Simulation summary

Compound & Space group & Case & Functional & Remark & Result \\
\hline
gas-phase protolysis Ni(EtCp)2 + CH3OH → Ni(CH3O)(EtCp) + EtCpH & - & EtCpH: 1-ethylcyclopentadiene & transition-state theory with Eckart tunneling on PW6B95-D3(BJ)//ωB97X-D3(BJ) & the same calculation in ωB97M-V missed its lab check on rates & log₁₀[k$_{∞}$(100 °C)/(cm³ molec⁻¹ s⁻¹)] -28.0; log₁₀[k$_{∞}$(200 °C)/(cm³ molec⁻¹ s⁻¹)] -25.2; log₁₀[k$_{∞}$(300 °C)/(cm³ molec⁻¹ s⁻¹)] -23.4; log₁₀[k$_{∞}$(400 °C)/(cm³ molec⁻¹ s⁻¹)] -22.1 \\
ordered Hf$_{0.5}$Zr$_{0.5}$O$_{2}$ & Pc & titanium–strontium defect pair ($\mathrm{Ti_{Hf}}$–$\mathrm{Sr_{Hf}}$), polar orthorhombic phase, Hf and Zr in alternate (001) planes, charge -1, spin 1/2, about C1 symmetry, nucleus: Zr with 7 O at 2.02 to 2.30 Å, 3.97 Å from the atom with the most spin & r2SCAN on HSE06 geometries & this charge is never the stable one; the isotropic part is numerically unsure by about 3 MHz; the isotropic part lacks core polarization; in a test radical the isotropic part was over 25% off the all-electron value & a$_{iso}$(⁹¹Zr) -17.0 MHz \\
Pb2ZrTiO6 & R3m & interstitial Co & DD-RSH-CAM & a lower state may be missing; a charge may not be stable; a further charge may be stable; this method missed its lab check & most positive stable charge state 6 e \\
m-HfO$_{2}$ & - & tantalum–barium defect pair ($\mathrm{Ta_{Hf}}$–$\mathrm{Ba_{Hf}}$), charge 0, spin 1/2, about C1 symmetry, nucleus: Hf with 7 O at 2.00 to 2.77 Å, 2.77 Å from the atom with the most spin & DFT-HSE06 & this charge is never the stable one & site spin magnetisation (Voronoi-cell integration) -0.010 electrons; atomic p spin population ρ$_{p}$ (PAW sphere) -0.001 electrons; integrated d spin density inside the atomic PAW sphere -0.009 electrons \\
vacuum-separated ZrO$_{2}$ (011) slab containing 8 cation planes and constructed from the non-centrosymmetric orthorhombic structure (space group Pca2_1) & - & bare slab, polar direction along c & r2SCAN+rVV10 & not checked against measurements; includes the effect of the field from its faces' net charge; it may have no barrier to the lower form; only metastable & half the slab's total excess 2D stress along the 5.27 Å lattice vector (tensile positive) -2.11 N/m; excess in-plane normal force per unit width per face perpendicular to the 5.27 Å cell edge (positive in tension) 1.98 N/m; excess shear stress abs(σ$_{12}$) per slab surface (axis 1 along the 5.27 Å lattice vector) 2.08 N/m \\
cubic perovskite SrTiO$_{3}$ & - & calcium dopant on a strontium site & DD-RSH-CAM & the carriers may be the host's own; a charge may not be stable & (2+/0) thermodynamic transition level above the valence band edge 1.19 eV; (2+/0) thermodynamic transition level below the conduction band edge 3.08 eV \\
gas-phase abstraction ScCp2Cl + CH3 → ScCp2 + CH3Cl & - & - & ωB97X-D3(BJ) & - & Sc–Cl bond distance (reacting bond, first reactant) 2.37 Å; Mayer bond index for the Sc-Cl bond that reacts in the first reactant 1.00; Hirshfeld atomic charge on scandium in reactant 1 0.44 e \\
single Nb dopant replacing a host atom 2.2 Å under the Ta(110) surface & - & - & BEEF-vdW on rescaled rev-vdW-DF2 geometries & the same calculation in rev-vdW-DF2 missed its lab check on pure metals & E$_{f}$(Nb_Ta) with respect to solid Nb and Ta 0.01 eV; energy of the impurity at this site relative to the same kind of site 4.6 Å deep (negative means more stable here) 0.01 eV \\
the gas-phase dissociative electron attachment e⁻ + SnCl3(hfac) → SnCl3⁻ + hfac & - & hfac: hexafluoroacetylacetonato & PBE0-D3(BJ)//ωB97X-D3(BJ) & not checked against measurements & thermochemical threshold at 0 K -1.07 eV \\
Mg-substituted InAlP$_{2}$ (P-4m2, 3.12% of Al atoms replaced, dopant density 3.4×10²⁰ cm⁻³) & - & long-range-ordered alloy, regularly spaced neutral dopants, constrained to the pristine r2SCAN cell, no SO coupling & TASK on r2SCAN geometries & not checked against measurements & Fermi level position below the VBM in a rigid-band model of the undoped host with the same number of holes 0.155 eV; electronic density of states at E$_{F}$ from the undoped band structure, held rigid with the same number of valence band holes 4.1e+21 per eV per cm³ \\
AlH(CH3)2 adsorbed on Al/Ir-terminated IrAl(110) precovered with 3.9 Al per nm² & - & 1.02 nm² cell & rev-vdW-DF2 & it may split as it lands & shortest bond from adsorbate Al to surface Al 2.69 Å; d$_{min}$(H–Al), adsorbate H to surface Al 1.67 Å; longest intra-adsorbate Al-C bond length 1.98 Å; d(Al–H) in the adsorbate 1.88 Å \\
surface obtained from clean α-Al$_{2}$O$_{3}$(1$\bar{1}$02) by exchanging 6.6 O/nm² for 2 Br apiece & - & reaction O(surface) + 2 HBr(g) → 2 Br(surface) + H2O(g), surface unit cell of 1.22 nm² & rev-vdW-DF2//r2SCAN+rVV10 & not checked against measurements; a rebuilt layer, which a real surface needn't reach & ΔE$_{r}$ averaged over coverage from 0 to this value -0.39 eV; incremental reaction energy, averaged from 4.1 per nm² up to this coverage 0.49 eV \\